Computed values

At the rVV10 level, intermetallic MgZrCo₂Ni₂ (space group Imm2) (1 + 1 superlattice) shows an E_MAE (easy axis > 0) of 0.000 meV per atom, a K_u of 0.001 MJ/m³, a μ_orb of the most magnetic element of 0.060 μB, a Voigt-Reuss-Hill Poisson ratio ν_VRH of 0.296, a longitudinal sound speed in the polycrystalline material of 5.894 km s⁻¹ and a S-wave velocity of the polycrystalline material of 3.173 km s⁻¹.

According to LDA, intermetallic MnFeIr₄Co₂ (space group Pmmm) (1 + 1 superlattice) (remark: doubtful) has an E_MAE (easy axis > 0) of -0.579 meV per atom and a K_u of -7.495 MJ/m³.

At the PBEsol level, intermetallic Pt₄CoNi (space group P4/nmm) (2 + 2 superlattice) (remark: doubtful) shows an E_MAE (easy axis > 0) of -0.138 meV per atom and a K_u of -1.622 MJ/m³.

At the LDA level, intermetallic CrFePt₆ (space group P4/mmm) (1 + 1 superlattice) (remark: doubtful) shows an E_MAE (easy axis > 0) of 0.197 meV per atom and a K_u of 2.247 MJ/m³.

At the PBEsol level, Pt2Ni (space group I4/mmm) (remark: doubtful) shows an E_MAE (easy axis > 0) of -0.059 meV per atom and a K_u of -0.698 MJ/m³.

According to PBEsol, intermetallic CrFeIr₆ (space group P4/mmm) (1 + 1 superlattice) (remark: doubtful) has an E_MAE (easy axis > 0) of -0.100 meV per atom and a K_u of -1.193 MJ/m³.